Computed values

compound	system	theory	minimum Fe-Fe interatomic distance in the cluster [Å]	d_min to surface Cu [Å]	Σq_Bader over the cluster atoms [e]	cluster net spin magnetic moment from Hirshfeld analysis [μ_B]	adhesion energy of the cluster to the support, without cluster relaxation energy (positive = attractive) [eV]
Fe2/Cu(100)	most stable flat-lying geometry	r2SCAN+rVV10	2.36	2.40	0.50	6.8	5.20